DFT results

r2SCAN+D3(BJ)+SOC run on Cd2ZnSSe2 (space group Pm), Br-on-Se substitution (Br_{Se}) (site 3 of 4), 1 in 8 (remark: doubtful: it includes the strain energy of another functional's geometry) finished: substitution energy E_sub = 0.94 eV
PET-OMat-S (machine-learned potential) run on ordered Ga0.25Al0.75As0.75Sb0.25 (space group Amm2), Be-on-Al substitution (Be_{Al}) (next to 2 As and 2 Sb), 1 in 12 finished: substitution energy E_sub = 0.66 eV
r2SCAN run on La6CoTe2 (lanthanum cobalt telluride) (space group P31m), Sr-on-La substitution (Sr_{La}) (13-fold site), 1 in 18 (remark: doubtful: the cells may differ in a second way, such as a distortion that only some of them made, so their differences needn't come from the stated change) finished: substitution energy E_sub = 0.38 eV
PBEsol run on CdO (cadmium oxide) (space group Fm-3m), N-on-O substitution (N_{O}), 1 in 16 finished: substitution energy E_sub = 4.37 eV